- cubic CaSiO3 perovskite (Pm-3m), +2% uniaxial strain along [001], other dimensions held: GGA-PBEsol lowest Γ-point phonon frequency excluding acoustic modes (imaginary reported as negative) 196.2 cm^-1, direction-averaged optical dielectric constant 3.846, long-wavelength index of refraction (isotropic average) 1.961, optical anisotropy Δn (n_e − n_o) 0.009; vs measured: unstrained CaSiO3 (wollastonite, P-1): refractive index 1.65 (average index), size of the birefringence 0.014 (at 589 nm, gamma minus alpha)
- NaMgAsO4 (I-4), at 10 GPa: HISS calculated band gap 7.34 eV
- lanthanum lutetium vanadium oxide (LaLuV2O8) (I-4m2), biaxially strained by +0.5% in the (001) plane: r2SCAN+rVV10 calculated lowest direct bandgap 3.377 eV
- LaAuPd2 intermetallic (R3m), using the LaAuCu2 cell parameters: HSE (remark: without LO-TO splitting) highest phonon wavenumber at q = 0 (without LO–TO splitting) 222 cm^-1
- rhombohedral Al4C3, under +1.12% shear between [1-100] and [0001]: r²SCAN strain energy E_s 0.522 meV per atom, shear stress τ 1.307 GPa
- praseodymium nickel carbide (PrNiC2) (Amm2): MS-B86bl net spin moment 0.63 μB per atom
- TaGe2 (P6222): HSEsol calculated band gap 0.00 eV; vs measured: band gap 0 eV (C40, a metal, no gap)
- TiCuAl intermetallic (Imma): MACE-MPA-0 (machine-learned potential) bulk elastic modulus 121 GPa
- Sn4C3Ge (I-42m): GGA-PBEsol calculated band gap 0.00 eV
- Zn4S2SeTe (P-4m2): r2SCAN+D3(BJ)-ATM (remark: doubtful) direction-averaged hole mass m_h (harmonic mean) 0.335 m_0
- cubic antiperovskite Mg3NSb: GGA-PBEsol (remark: doubtful) static dielectric constant 33.1
- Y2LuAlO6 (R-3), +2% biaxial strain in the (10-10) plane: GGA-PBEsol lowest Γ-point phonon frequency excluding acoustic modes (imaginary reported as negative) 129.9 cm^-1, direction-averaged optical dielectric constant 4.279, long-wavelength index of refraction (isotropic average) 2.069
- Ba2SiSe4 (P21/m): HSE calculated band gap 3.29 eV
- InGa3SbAs3 (Pm): MACE-MPA-0 (machine-learned potential) lowest Γ-point phonon frequency excluding acoustic modes (imaginary reported as negative) 45.60 cm^-1
- Ta5Ru (Cmmm): r²SCAN density of states N(E) averaged over approximately E_F ± 0.2 eV 0.772 states/eV per atom
- aluminum gallium selenide (AlGaSe5) (I-4): GGA-PBEsol (remark: without LO-TO splitting) highest phonon wavenumber at q = 0 (without LO–TO splitting) 370 cm^-1
- calcite-type CdCO3, 4.5 GPa: GGA-PBEsol bulk elastic modulus 124 GPa; vs measured: CdCO3 (R-3c) at ambient pressure: bulk modulus 97 GPa
- HfZrN (P3m1): PET-OMat-S (machine-learned potential) enthalpy of formation -1.27 eV/atom
- BaSrCaTeO6 (Cm): GGA-PBEsol theoretical density 5.685 g/cc, average distance from each atom to its closest neighbor 2.104 Å, a-axis lattice constant 10.11 Å, length of lattice vector b 5.847 Å, lattice parameter c 5.905 Å, conventional-cell β 125.1 deg
- LaPd2Au4 (I4/mmm): r²SCAN theoretical density 14.10 g/cc, average distance from each atom to its closest neighbor 2.790 Å, a-axis lattice constant 7.028 Å, lattice parameter c 5.432 Å, mean distance d_avg of the 20 nearest atoms from the La site 3.449 Å
- yttrium palladium cadmium germanide (YPdCdGe2) (I-4m2): HSE (remark: without LO-TO splitting) highest phonon wavenumber at q = 0 (without LO–TO splitting) 288 cm^-1
- LuScSe2 (R-3m): PET-MAD-S 1.6 (machine-learned potential) (remark: without LO-TO splitting) highest phonon wavenumber at q = 0 (without LO–TO splitting) 226 cm^-1
- Rb5HBr3F (Cm): HSE bulk elastic modulus 12 GPa
- scandium aluminum nitride (Sc3AlN) (Cmmm): DFT-LDA enthalpy of formation -1.25 eV/atom